First-principles data

Formula	Space group	System	Method	Remark	Specific surface energy [J/m²]
FeTi2S4	C2/m	(001) surface, 10.1 Å film	PBEsol	doubtful	1.71
(11-20) Si$_{3}$CGe$_{2}$ surface	P3m1, No. 156	t$_{film}$ = 7.3 Å	SevenNet-l3i5 (machine-learned potential)	-	0.53
(11-20) Zn$_{2}$SeTe surface	P3m1, No. 156	t$_{film}$ = 8.4 Å	TPSS	doubtful: it includes the strain energy of another functional's geometry	0.17
(010) In$_{2}$GaSb$_{3}$ surface	Imm2, No. 44	t$_{film}$ = 13.5 Å	PBE	doubtful: it includes the strain energy of another functional's geometry	0.37
NiAl	P213	(001) surface, 6.9 Å film	MACE-MPA-0 (machine-learned potential)	-	1.78
(11-20) GaAlN$_{2}$ surface	P3m1, No. 156	t$_{film}$ = 6.3 Å	PBE+D3	doubtful: it includes the strain energy of another functional's geometry	2.24
(11-20) Al$_{2}$PAs surface	R3m, No. 160	t$_{film}$ = 7.9 Å	r2SCAN	doubtful: it includes the strain energy of another functional's geometry	0.93
Pd2SeTe	P-6m2	(11-20) surface, 4.1 Å film	SevenNet-l3i5 (machine-learned potential)	-	0.12
Mg4ZnO5	Immm	(001) surface, 22.6 Å film	SevenNet-l3i5 (machine-learned potential)	-	2.05
GaAl2N3	Cmc21	(100) surface, 4.7 Å film	PBEsol	-	2.51
roquesite (copper indium sulfide)	-	(110) surface, t$_{film}$ = 5.9 Å	PET-OMat-S (machine-learned potential)	-	0.40
TaWMo2	Fm-3m	(110) surface, 6.7 Å film	EAM (force field)	-	2.29
(010) Pb$_{5}$SnSe$_{6}$ surface	C2/m, No. 12	t$_{film}$ = 6.4 Å	PBE+rVV10L	doubtful: it includes the strain energy of another functional's geometry	0.61
(11-20) Al$_{5}$P$_{3}$As$_{2}$ surface	R3m, No. 160	t$_{film}$ = 7.9 Å	PBE	doubtful: it includes the strain energy of another functional's geometry	0.80
β-Cu2P2O7	C2/m	(110) surface, 10.4 Å film	r2SCAN	doubtful: it includes the strain energy of another functional's geometry	0.54
(11-20) BaTlSiH surface	P3m1, No. 156	t$_{film}$ = 9.0 Å	PET-MAD-S 1.6 (machine-learned potential)	-	0.68